Computed values

formula  space group  functional  remark  energy relative to the composition-weighted average of Fe₃Pt₄In and Ni₃Pt₄In in their Pmmm forms [meV/atom]
orthorhombic FeNi₅Pt₈In₂  #69  DFT-HSE06  doubtful: it includes the strain energy of another functional's geometry  -26.48
Fe2NiPt4In  Fmmm  DFT-HSE06  doubtful: it includes the strain energy of another functional's geometry  -28.54